{"compound": "BaTiTe3", "space_group": "C2221", "method": "r2SCAN+rVV10", "Ti quadrupolar coupling magnitude [MHz]": 16.2, "highest-frequency Ti NQR line [MHz]": 3.47}
{"compound": "HfUN2", "space_group": "R-3m, no. 166", "method": "r²SCAN", "N quadrupolar coupling magnitude [MHz]": 0.047, "highest-frequency N NQR line [MHz]": 0.035}
{"compound": "MnGdRbS3", "space_group": "Cmcm, no. 63", "method": "r2SCAN+rVV10", "Gd quadrupolar coupling magnitude [MHz]": 269, "highest-frequency Gd NQR line [MHz]": 140, "manganese electric field gradient (Vzz) [×10²¹ V/m²]": -3.92, "manganese electric field gradient (EFG) asymmetry parameter": 0.30, "Mn quadrupolar coupling magnitude [MHz]": 31.3, "highest-frequency Mn NQR line [MHz]": 9.24}
{"compound": "C7H7ClCuNO2", "space_group": "P21/c, no. 14", "method": "r2SCAN+rVV10", "Cu quadrupolar coupling magnitude [MHz]": 31.1, "highest-frequency Cu NQR line [MHz]": 17.9, "chlorine electric field gradient (Vzz) [×10²¹ V/m²]": 8.06, "chlorine electric field gradient (EFG) asymmetry parameter": 0.71, "Cl quadrupolar coupling magnitude [MHz]": 15.9, "highest-frequency Cl NQR line [MHz]": 8.61}
{"compound": "C16H14BrNO2", "space_group": "P21", "method": "r2SCAN+rVV10", "Br quadrupolar coupling magnitude [MHz]": 549, "highest-frequency Br NQR line [MHz]": 275}
{"compound": "RbEuS2O8", "space_group": "C2/c, no. 15", "method": "r²SCAN", "S quadrupolar coupling magnitude [MHz]": 1.04, "highest-frequency S NQR line [MHz]": 0.523}
{"compound": "Zr2SrF11", "space_group": "Ibam, no. 72", "method": "r²SCAN", "Zr quadrupolar coupling magnitude [MHz]": 37.4, "highest-frequency Zr NQR line [MHz]": 10.0}
{"compound": "K2NbBr2Cl4", "space_group": "C2/m", "method": "r2SCAN+rVV10", "Nb quadrupolar coupling magnitude [MHz]": 89.5, "highest-frequency Nb NQR line [MHz]": 14.6, "bromine electric field gradient (Vzz) [×10²¹ V/m²]": 16.3, "bromine electric field gradient (EFG) asymmetry parameter": 0.45, "Br quadrupolar coupling magnitude [MHz]": 122, "highest-frequency Br NQR line [MHz]": 62.8}